DFT-r2SCAN run on Br5 Cs2 I1 Pb2 (I4/mmm) finished: crystal density = 4.624 g/cm^3, average nearest-neighbour interatomic distance = 3.236 angstrom, cell length a = 8.397 angstrom, lattice parameter c = 12.29 angstrom, average distance between Br and its 2 nearest neighbours = 2.972 angstrom, average distance between I and its 2 nearest neighbours = 3.164 angstrom
r²SCAN+rVV10 run on Mo1 Se10 Sn2 Ti2 (C2) finished: E_form = -0.74 eV per atom
DFT-PBEsol run on Cd1 Mg1 S2 (P3m1), (11-20) facet, 4.1 Å thick film finished: calculated minimum vertical band gap = 2.922 eV
DFT-PBEsol run on Al1 Ga1 In1 P3 (Imm2), (010) facet, 4.0 Å thick film finished: E_vac − E_VBM = 5.53 eV